First-principles data

Within SevenNet-0 (machine-learned potential), TaIrAl in P-62m, #189 is found to have an atomic volume of 15.8 A^3/atom.
Within AM05, Zr2Ti2GeSi in P4mm, #99 ((001) in-plane biaxial strain of -1%) is found to have an atomic volume of 17.2 A^3/atom.
Within HSEsol, Hf2C in P-3m1, #164 is found to have an atomic volume of 16.2 A^3/atom.
Within DFT (PBEsol), MgZrIrCo in F-43m, #216 is found to have an atomic volume of 15.2 A^3/atom.
Within DFT (PBEsol), Mn2InGe in P4/mmm, #123 is found to have an atomic volume of 14.2 A^3/atom.
Within r2SCAN+D3(BJ), La6Cu2SiGeSe14 in P3 is found to have an atomic volume of 25.3 A^3/atom.
TaAlSi in P3212 was studied in rSCAN, where its atomic volume equals 15.4 A^3/atom.
CsRbV2N4 in F-43m, #216 (-1% uniaxial strain parallel to [110]) was studied in PET-OMAD-S (machine-learned potential), where its atomic volume equals 17.5 A^3/atom.
Within optPBE-vdW, CaRhSi in P4/nmm is found to have an atomic volume of 19.8 A^3/atom.
Within DFT-LDA, NbPtGa in F-43m, #216 (+2% uniaxial strain parallel to [001]) is found to have an atomic volume of 17.6 A^3/atom.
Zr2N2Te in P63/mmc, #194 ((0001) in-plane biaxial strain of +1%) was studied in PET-MAD-S 1.6 (machine-learned potential), where its atomic volume equals 17.0 A^3/atom.
CuIn in P63/mmc, #194 was studied in SevenNet-0 (machine-learned potential), where its atomic volume equals 19.3 A^3/atom.
Zn2GeSiP4 in I-4 was studied in r2SCAN meta-GGA, where its atomic volume equals 19.4 A^3/atom.
Within DFT (PBEsol), Ba3Au2Zn2As4 in P-3m1, #164 (+1.5% uniaxial strain parallel to [1-100]) is found to have an atomic volume of 25.5 A^3/atom.
Within r2SCAN meta-GGA, SnSi3 in P-3m1 (+3% uniaxial strain along [0001]) is found to have an atomic volume of 24.0 A^3/atom.
TiNbSe4 in P2/m, #10 was studied in r2SCAN+D3(BJ), where its atomic volume equals 21.8 A^3/atom.
CdSnSb2 in I-42d (-2.4% biaxial strain in the (100) plane) was studied in r2SCAN meta-GGA, where its atomic volume equals 34.2 A^3/atom.
Ti2GeSi2 in Immm, #71 was studied in r2SCAN meta-GGA, where its atomic volume equals 15.4 A^3/atom.
Sc2HfPt3 in Immm was studied in HISS, where its atomic volume equals 18.5 A^3/atom.
BaTaNO2 in P4mm was studied in DFT-LDA, where its atomic volume equals 13.5 A^3/atom.
MgY2Ir2 in Immm, #71 (external pressure of 1.5 GPa) was studied in DFT-LDA, where its atomic volume equals 19.7 A^3/atom.
Within OFR2, Pt2B in P63/mmc, #194 is found to have an atomic volume of 12.7 A^3/atom.
Within HSE06 hybrid DFT, CsAuCuTe2 in Cmme, #67 (remark: doubtful: it relaxed to a cell whose proportions differ from the given one's by over 8%) is found to have an atomic volume of 34.0 A^3/atom.
Within HSEsol, Mn4TlAl in Cmmm, #65 is found to have an atomic volume of 12.3 A^3/atom.